Cs2Hg2Br2I3Cl (Pm) | DFT-PBEsol | average high-frequency dielectric constant 3.808 | long-wavelength index of refraction (isotropic average) 1.952
Cu1 Ni1 Te1 (P4/nmm) | hybrid DFT (HSE06) | K$_0$ 101 GPa
C1 Ge7 (Amm2), -1.6% biaxial strain in the (001) plane | HSE12 | strain energy 5.401 meV per atom | average of the two in-plane principal stresses (tension taken as positive) -2.836 GPa
ordered Sr$_{1.5}$Ca$_{0.5}$Cu (P4/mmm) | hybrid DFT (HSE06) | near-Fermi-level density of states (DOS, window half-width ≈ 0.2 eV) 0.837 states/eV per atom | Voigt–Reuss–Hill shear modulus 10.47 GPa | E$_{VRH}$ 26.63 GPa | elastic constant C$_{11}$ 44.56 GPa | elastic constant C$_{12}$ 4.19 GPa | elastic constant C$_{13}$ 9.92 GPa
beta1-Cu$_3$Al, +1.5% uniaxial strain along [111] | DFT (r2SCAN) | atomic volume 12.2 Å^3/atom
GeF$_4$ (germanium tetrafluoride) (I-43m), at 6 GPa | HSE06+D3 | calculated E$_g$ (direct) 8.052 eV
YAgTe2 (C2/m) | PET-OMAD-S (machine-learned potential) | K$_0$ 53 GPa
C2 Lu4 Sb1 Sn1 (P-6m2), on the lattice of Sc4SnC2Sb | DFT (r2SCAN) | near-Fermi-level density of states (DOS, window half-width ≈ 0.2 eV) 0.286 states/eV per atom